First-principles data

When silver interstitial in amorphous Si3N4 (in the +1 charge state, mean over the most stable site of each cell) is calculated with DFT (r2SCAN) (remark: a learned potential made the glass; the guest binds to a flaw of the glass in some cells), the Bader charge on the Ag atom is 0.54 e and the total magnetic moment is 0.0 μ_B. When the reaction Rh(cod)(Cp)* → Rh(cyclo[CCH2CH2CHCHCH2CH2CH])(Cp)* + H* on Rh(211) precovered with 7.9 NH per nm² (1.78 nm² cell, cod: 1,5-cyclooctadiene) is calculated with rev-vdW-DF2, the C–H distance in the transition state, breaking bond is 1.78 Å, the abs(ν_imag) at the TS, rigid slab is 785 cm-1, the q_Bader(ads) at the TS is -0.11 e and the ZPE(TS) − ZPE(reactant state) is -0.15 eV. We ran HSE06-D3//r²SCAN+rVV10 on SiMe3(NMe2) adsorbed on chlorinated α-Al2O3(0001), with 5.1 terminal Cl and 5.1 bridging OH per nm² (molecular adsorption, coverage 0.73 nm⁻²) (remark: not checked against measurements) and found that its ΔE_ads (negative means binding) is -0.39 eV. We ran DFT (PBEsol) on a perovskite cell of 8 SrZrO3 units with co-substitution of 1 Zr by Nb and 1 O by N (0 K clamped monodomain response, lowest-energy atomic arrangement found, zero-stress geometry in P1, axes apc ≤ bpc ≤ cpc) (remark: not checked against measurements; the cell is polar, so this may be a frozen ferroelectric's response) and found that its dielectric constant along a between fields of ±1 MV/cm is 45.6, its induced polarization along the a axis at 1 MV/cm for the stiffer field polarity is 3.94 μC/cm2, its energy storage density at 1 MV/cm along the a axis, in the stiffer sense is 1.95 J/cm³, its induced polarization along the a axis at 1 MV/cm for the softer field polarity is 3.96 μC/cm2 and its stored energy density at 1 MV/cm along a (softer field polarity) is 1.97 J/cm³. When perovskite-phase NaTaO3 ((110) film at +2% biaxial strain, space group Pna21, pseudocubic axes a ≤ b) is calculated with DFT-LDA (remark: not checked against measurements), the lattice parameter a is 3.856 Å, the cell length b is 3.856 Å, the lattice parameter c is 3.923 Å, the V_cell/Z is 58.30 Å³, the average M–X–M angle between connected octahedra is 157.1 ° and the maximum deviation of the cell angles from 90° is 2.0 °. We ran DFT (r2SCAN) on an H on metal at an O vacancy holding two H (charge +2) in a-In–Ga–Zn–O with cation ratio In:Ga:Zn = 3:2:1 (remark: such values missed their lab check, which had only other elements; a learned potential made the glass) and found that its ²H C_Q magnitude (mean of 8 sites) is 0.064 MHz, its unsigned quadrupolar coupling C_Q of the ²H nucleus, lowest value among 8 sites is 0.020 MHz, its highest absolute value of C_Q(²H) across 8 sites is 0.090 MHz and its 1σ width of the distribution of ²H quadrupolar coupling (C_Q) magnitudes over 8 sites is 0.020 MHz. We ran r²SCAN on HSE06 geometries on the zirconium-oxygen pair (Zr(Hf)–O(i)) in monoclinic hafnium(IV) oxide (charge +1, spin 1/2, about C1 symmetry, nucleus: Zr with 8 O at 2.10 to 2.29 Å, part of the defect, 2.18 Å from the atom with the most spin) (remark: this charge is never the stable one; the sign means little, as η is near 1) and found that its quadrupolar coupling constant of ⁹¹Zr is 32.5 MHz. When Ar(i) migration in elemental ruthenium (P6_3/mmc, no. 194) (transport along [001], the axis of lowest mobility) is calculated with PBEsol + harmonic transition-state theory on rescaled r²SCAN geometries and vibrations (remark: not checked against measurements; the small cell strains the interstitial, raising its energy; the small cell strains the saddle, raising its energy; most of the impurity would be trapped at vacancies, so a measured diffusivity would be lower), the base-10 logarithm of the diffusivity D (m²/s) at 100 °C is -21.0, the base-10 logarithm of the diffusivity D (m²/s) at 400 °C is -14.3, the base-10 logarithm of the diffusivity D (m²/s) at 800 °C is -11.3, the activation energy for diffusion from the Arrhenius slope at 400 °C is 1.10 eV and the log10 of the diffusion pre-exponential factor D0 (m²/s) at 400 °C is -6.1. We ran G0W0@ωB97X-D3(BJ)//ωB97X-D3(BJ) on gaseous WCl5(NEt2) (name: pentachloro(diethylamido)tungsten) (remark: not checked against measurements) and found that its negative of the energy of occupied level 13 relative to vacuum, counted from the highest, degenerate levels grouped is 14.4 eV, its negative of the energy of occupied level 14 relative to vacuum, counted from the highest, degenerate levels grouped is 14.4 eV, its negative of the energy of occupied level 15 relative to vacuum, counted from the highest, degenerate levels grouped is 14.7 eV, its negative of the energy of occupied level 16 relative to vacuum, counted from the highest, degenerate levels grouped is 15.4 eV, its negative of the energy of occupied level 17 relative to vacuum, counted from the highest, degenerate levels grouped is 15.4 eV and its negative of the energy of occupied level 18 relative to vacuum, counted from the highest, degenerate levels grouped is 17.1 eV. When Cl on S's site in Zn4SeS3 (P-43m) (an ordered alloy) is calculated with r²SCAN with HSE06 band edges (remark: the host's gap may be too narrow; this method missed its lab check), the transition level ε(+/-) measured from the VBM is 2.87 eV and the transition level ε(+/-) measured down from the CBM is 0.16 eV. We ran DFT (r2SCAN) on the magnesium-vacancy pair (Mg(Ga)–Vac(As)) in ZB gallium monoarsenide (charge 0, atom: Ga with 3 As at 2.53 to 2.54 Å and 1 Mg at 3.15 Å, 2.0 Å from the defect) and found that its net Bader charge on Ga in the ground state is 0.12 e and its change in Ga Bader charge relative to the perfect crystal is -0.55 e. When the gas-phase reaction Al(CH3CH(CH3)O)(CH3)2 + B(OH)(OSiH3)2 → Al(OB(OSiH3)2)(CH3)2 + CH3CH(CH3)OH (second reactant: a molecular model of boron's hydroxyl; surface modeled: silica) is calculated with CCSD(T)//ωB97X-D3(BJ) (remark: not checked against measurements; the new group bends back onto the metal, which a surface may not allow), the reaction enthalpy ΔHr (298 K) is -30.0 kJ/mol. When the etch step (*Si)(*SiH)2SiF + H2O2(g) → (*SiH)2SiF(OH) + *Si(OH) (H2O2 breaking the Si-Si back bond) on Si(110), with one H on each top Si atom (1.25 nm² cell) is calculated with r²SCAN+rVV10, the ΔE_ZPE for forming the product from the separated reactants is 0.05 eV. When the aqueous oxidation of the Si-Si bond of SiH(NH2)2-SiH3 (a cluster model of silicon-rich nitride) by peracetic acid (3 further explicit waters, etchant at 1 mol/L, multistep oxidation) is calculated with LC-ωPBE-D3(BJ)/SMD//B3LYP-D4 (remark: this method missed its lab check; the change with temperature is unreliable), the log₁₀(k_TST/s⁻¹) per bond (80 °C, [etchant] = 1 M) is 6.0. We ran HSE06 ΔSCF on a Si atom (bonded to 4 N at 1.67 to 1.90 Å; 3.3 Å from the defect's centre; 2.4 Å into the amorphous Si3N4 from the interface) at a Si dangling bond (backed by three N) with Al in place of the Si (charge +2; 1.4 Å into the amorphous Si3N4 from the interface) in a stack of SiO2 over Si3N4 (remark: atoms' shifts narrowly missed their lab check; one small model of the interface; atoms move off their sites; the frozen core made Si's shifts 12% too large in test molecules) and found that its Si 2p XPS peak shift toward higher binding energy from the average position inside the amorphous Si3N4 before the defect is introduced is 2.41 eV. When Hf0.5Zr0.5O2:(Sc,H) in the polar Pca2₁ phase, 3.12% cation-site Sc and 1.56% anion-site H (fully relaxed, single Zr16Hf15ScO63H SQS) is calculated with r²SCAN+rVV10, the mean qB(Sc) is 2.11 e, the mean qB(Hf) is 2.73 e, the mean qB(Zr) is 2.69 e, the mean qB(O) is -1.36 e and the mean qB(H) is -0.65 e. When an O atom (of a hydroxyl; neighbours Zn at 1.96 Å (which has 4 O), Zn at 1.99 Å (4 O), In at 2.18 Å (4 O); H at 1.008 Å; 1.01 Å from the defect) at interstitial H (charge +1; as a hydroxyl; nearest metals Zn at 2.4 Å, Zn at 2.4 Å, In at 2.6 Å, Ga at 2.7 Å and In at 2.9 Å) in a-In–Ga–Zn–O with cation ratio In:Ga:Zn = 5:1:6 (1 eV line broadening, absolute energy scale set by the measured peak of ZnO) is calculated with LAK with a full core hole on r²SCAN geometries (remark: not checked against measurements; a learned potential made the glass), the O K-edge peak absorption cross section (single peak) is 1.60 Mb. When the band of the torsion of OH bonded to Si (mixed with the bend of OH bonded to Si; the higher in wavenumber of 2 such; one mode per cell) at the reacting site after the step Hf-O-H* + SiH(NMe2)3 → Hf-O-SiH(NMe2)2* + HNMe2 (earlier: HfCl4 binds at O-H and loses Cl as HCl, then H2O replaces the grafted group's Cl with OH, releasing HCl (three times)) on α-cristobalite SiO2(101) with 4.9 single silanols per nm² (1.6 nm² cell) is calculated with DFT (PBEsol) (remark: not checked against measurements; the product may have lower forms), the IR intensity per cell with the field normal to the surface is 79 km/mol. When one Xe atom on free-standing graphene with a 16-atom hole (four rings, fused as in pyrene) whose 10 rim atoms are replaced by O is calculated with r²SCAN+rVV10 (remark: r2SCAN+rVV10 missed its lab check on the few such cases measured), the Ead at the equilibrium physisorption distance (negative means bound) is -0.145 eV. When the reaction CH3CC* → CH2CC* + H* on Al-terminated D023-ZrAl3(110) is calculated with optB88-vdW//rev-vdW-DF2 (remark: not checked against measurements), the ΔE_rxn (species adsorbed separately) is 0.12 eV. When Se at the bcc Mo Σ9 (114)[1-10] symmetric tilt GB (Mo-site substitution at the loosest site, GB area per solute 0.84 nm²) is calculated with DFT (r2SCAN) (remark: this method missed its lab check), the segregation energy ΔE_seg from a bulk Mo substitutional site (negative if bound) is -1.12 eV. We ran ωB97M-V/SMD//B3LYP-D4 on the first intermediate in the aqueous cleavage of the Si-N bond of Si(OSiH3)(NH2)2-NHSiH3 (a cluster model of silicon oxynitride) by OH⁻ with N(CH3)4⁺ (3 further explicit waters, etchant at 1 mol/L, its parts already together, associative path; at this point: adduct) and found that its Wiberg bond index of the Si–N bond to the leaving group is 0.72, its IAO partial charge of the central Si is 1.73 e and its leaving-nitrogen IAO charge is -1.17 e. We ran DFT (r2SCAN) on an O atom (bonded to 3 Ga and 1 Zn; to 2 Ga and 1 Zn without the defect; 3.14 Å from the defect) at an O vacancy holding one H (charge -1; as H on metal; the missing O was bonded to 1 In, 2 Ga and 1 Zn; nearest metals Zn at 1.6 Å, Ga at 2.0 Å, Ga at 2.1 Å, In at 2.5 Å and Ga at 2.9 Å) in a-In–Ga–Zn–O with cation ratio In:Ga:Zn = 2:3:1 (remark: such values missed their lab check; a learned potential made the glass; it may ionize in a larger cell; metals trap two of the electrons, and in HSE06 such forms are almost never as stable as charge +1) and found that its ¹⁷O NMR quadrupolar coupling parameter C_Q is -2.54 MHz and its quadrupole asymmetry parameter η is 0.86. We ran LDA on r²SCAN+rVV10 geometries on a shorted capacitor of polar (Pca21) HfO2 (001) between Ti-ended TiN(111) electrodes (8 cation planes thick, rock-salt TiN strained to fit the film, abrupt single-domain model, polarization counted from cubic fluorite, with 1/2 O added for each outermost cation at its top interface, polarized toward the top interface) (remark: not checked against measurements) and found that its out-of-plane internal field E_int in the film (positive if parallel to the polarization) is -0.7 MV/cm.